crystal	space group	case	theory	result
Pd4Ge2Si3	Amm2, orthorhombic	-	PBE	formation energy per atom -0.2 eV per atom
LuBiTi2O6	P4/mmm, tetragonal	under an applied pressure of 6 GPa	PBE	DOS within ~0.2 eV of EF 0.567 states/eV per atom